Calculated properties

crystal; symmetry; case; theory; remark; result
trigonal ordered In0.5Ga0.5F3; P-31c; H_{i}^{0}, vs. pure elements, 48 atoms/cell; DFT-LDA; doubtful: it includes the strain energy of another functional's geometry; defect formation energy 0.4 eV
orthorhombic Ti6WIr5; Cmmm; V_{Ir}^{0} (site 3 of 3), periodic cell with 36 atoms; r2SCAN meta-GGA; -; electronic density of states near the Fermi level (within about 0.4 eV) 0.689 states/eV per atom
rhombohedral Sc4RuCu2Ga; R-3m; -; BEEF-vdW; -; electronic density of states near the Fermi level (within about 0.4 eV) 0.639 states/eV per atom
delafossite CuAlO2; R-3m; Fe substituting for Cu, 25% Fe; r2SCAN meta-GGA; -; "net spin magnetisation per cell 3 μB; maximum spin magnetic moment on a single atom 2.792 μB"
monoclinic lutetium orthoniobate; C2/m; (001) face, 6.7 Å thick layer; HISS+SOC; -; electron affinity χ 3.2 eV
rhombohedral cadmium(II) sulfide; R3m; (11-20) face, 8.2 Å thick layer; r2SCAN meta-GGA; -; surface energy γ 0.4 J m-2
monoclinic Zr2VTe6; C2/m; atomically thin sheet, 1L nanosheet; r2SCAN+D3(BJ); -; "electronic density of states near the Fermi level (within about 0.2 eV) 0.345 states/eV per atom; spin polarization ratio near the Fermi energy 53.90 %; maximum spin magnetic moment on a single atom 1.920 μB"
rhombohedral Hf2TaSe6; R-3; atomically thin sheet, 3-layer; vdW-DF-C09; -; electronic density of states near the Fermi level (within about 0.2 eV) 0.428 states/eV per atom